First-principles data

When an O atom (bonded to 2 H, and to Hf of the surface; donating an H bond to O) of intact adsorbed H2O on bare m-HfO2(-111) surface (θ = 0.76 nm⁻²) is calculated with HSE06 ΔSCF on r²SCAN+rVV10 geometries (remark: not checked against measurements; at best metastable, as a reacted form is lower), the O 1s core-level shift with respect to O bound to 2 H atoms in gaseous H2O is -1.70 eV. When the reaction N2H4 → NHNH2* + H* (dissociative adsorption) on Ru(0001) clean surface (lateral cell area of 1.01 nm²) is calculated with RPBE//r²SCAN+rVV10 (remark: not checked against measurements), the adsorption energy before reaction (negative if bound) is -0.77 eV and the ΔE_rxn from the separated reactants to the product is -1.37 eV. When Zn on Si's site in diamond cubic Si (Fd-3m) (net spin 2 μB at charge 0 and 1 μB at charge -1) is calculated with DFT-r2SCAN (remark: the spin is unsure; such values missed their lab check), the PL band width W(0 K) for hole capture by the -1 state is 0.06 eV. When interstitial hydrogen near the 4H-SiC(1-100)/SiO2 interface (0.9 Å from interface 1 in a-SiO2, bonded to 1 O for q = +1 and to 1 O for q = -1) is calculated with DFT-HSE06 (remark: one site in one model), the net spin moment of the cell at charge +1 is 0.00 μ_B, the d(H–O), shortest bond of the H atom, q = +1 is 1.036 Å and the IAO charge of the H atom, charge state +1 is 0.39 e. When sulfur incorporated at one aluminum lattice site in the surface plane of Al-terminated gamma-phase TiAl(110) (indices given with respect to the four-atom unit cell) is calculated with BEEF-vdW on rescaled rev-vdW-DF2 geometries (remark: the same calculation in rev-vdW-DF2 missed its lab check on pure metals), the formation energy of substitutional S on the Al site relative to H2S(g) − H2(g) and Al(s) is -1.33 eV and the E_seg (vs. equivalent site 5.5 Å deep, negative when this site is preferred) is -1.86 eV. We ran HSE06 on r²SCAN geometries on an O atom (bonded to 4 In; 2.82 Å from the defect) at interstitial H (charge +1; as a hydroxyl; nearest metals In at 2.5 Å, In at 2.6 Å, In at 2.8 Å, In at 2.9 Å and In at 2.9 Å) in amorphous 10:1:1 indium-gallium-zinc oxide (remark: such values missed their lab check; a learned potential made the glass; the structure isn't a minimum in HSE06; includes a lasting rearrangement of the glass) and found that its ¹⁷O C_Q is -2.82 MHz. We ran rev-vdW-DF2 with HSE06 band edges on oxygen at an interstitial site in GeAsSe (Pnna) (atoms exchanged with reservoirs of the pure elements) (remark: a lower state may be missing; not checked against measurements) and found that its ΔH_f (E_F = E_VBM + E_g/2) is -0.99 eV and its energetically most favorable charge state, Fermi level halfway between VBM and CBM is 0.00 e. When the gas-phase dissociation Ni(CO)(CNMe) → Ni(CO) + CNMe (CNMe: methyl isocyanide) is calculated with PBE0-D3(BJ)//ωB97X-D3(BJ) (remark: not checked against measurements), the bond cleavage energy at 0 K is 2.12 eV. We ran r²SCAN+rVV10 on a 2-atom Cu cluster on Ir(111) (unreacted with the surface) (remark: this method missed its lab check) and found that its energy of the heaped or upright form less the flat-lying form is 2.32 eV. When a wurtzite-phase GaN (0001) layer between two grounded Co (0001) contacts (8 cation planes thick, hcp Co strained to fit the film, abrupt single-domain model, planes counted from the interface that the polarization points away from) is calculated with r²SCAN+rVV10 (remark: not checked against measurements; an electrode reconstructed), the out-of-plane polar cation–anion displacement in cation layer 1 is 0.66 Å, the out-of-plane polar cation–anion displacement in cation layer 2 is 0.64 Å, the out-of-plane polar cation–anion displacement in cation layer 3 is 0.64 Å, the out-of-plane polar cation–anion displacement in cation layer 4 is 0.65 Å, the out-of-plane polar cation–anion displacement in cation layer 5 is 0.65 Å and the out-of-plane polar cation–anion displacement in cation layer 6 is 0.65 Å. When carbon at an interstitial site in α-quartz silica (defect charge +1, electron spin 1/2, point symmetry ~C1) is calculated with PBEsol on HSE06 geometries (remark: a lower, rearranged state exists), the summed spin population Σρ(C) is 0.24 electrons, the summed spin population Σρ(O) is 0.57 electrons and the summed spin population Σρ(Si) is 0.19 electrons. When a lanthanum vacancy in rhombohedral lanthanum aluminate (R-3c) (ground-state structure at each charge state q) is calculated with HSEsol (remark: rough, as the host's stress is far from linear; the supercell may bias an open shell's anisotropy; not checked against measurements), the lowest eigenvalue of the elastic dipole tensor in charge state -1, with the Fermi level at the VBM (positive for lattice expansion) is -3.4 eV, the elastic dipole P_mid (intermediate eigenvalue, positive for outward expansion of the crystal), charge -1, E_F = VBM is 0.2 eV and the largest eigenvalue of the defect force-dipole tensor at charge -1, with the Fermi level at the valence band edge (positive when the defect expands the lattice) is 3.3 eV. We ran DFT-r2SCAN on an In atom (bonded to 5 O; 3.73 Å from the defect) at an O vacancy holding two H (charge 0; as two H on metals; the missing O was bonded to 1 Ga and 3 Zn; nearest metals Zn at 1.7 Å, Zn at 1.9 Å, Zn at 1.9 Å, Ga at 2.4 Å and In at 3.5 Å) in amorphous 1:2:1 indium-gallium-zinc oxide (remark: not checked against measurements; a learned potential made the glass; includes a lasting rearrangement of the glass; with the core hole its sign may differ) and found that its initial-state In 1s core-level binding energy shift relative to the In average in the defect-free film is 0.00 eV and its In 1s binding energy shift in the initial-state approximation, relative to the same atom without the defect is 0.20 eV. When the reaction B-C + NH3 → B-NH2 + H-C of one molecule with one B-C bond in amorphous SiBCN with 8% H (modelled as Si28B24N54C8H10) (at one 1.55 Å bond picked as typical, with the attacked B bonded to 2 N and 1 C, and the leaving C to 2 B and 2 Si at angles of 99°, 111° and 118° to the bond) is calculated with rev-vdW-DF2 on r²SCAN+rVV10 geometries (remark: not checked against measurements; the glass is a bond-switching model; other bonds change too; this glass's gap and easiest reactions may be those of defects), the energy of the molecular precursor state relative to the gas-phase molecule plus the empty glass is -1.32 eV. We ran G0W0 from r²SCAN + r²SCAN relaxation energies on arsenic at an interstitial site in zinc-blende gallium phosphide (F-43m) (remark: a lower state may be missing; the guest may have taken a host atom's site; not converged with the cell's size; not checked against measurements) and found that its transition level ε(0/+) measured from the VBM is 1.04 eV. When La,Ti-codoped m-ZrO2 (P21/c), 12.5% La and 6.25% Ti per cation site, compensating V_O on 3.12% of O sites (cell and ions relaxed to zero stress, single Zr26La4Ti2O62 SQS cell) is calculated with DFT-HSE06 (remark: not checked against measurements), the mean optical dielectric constant is 4.50.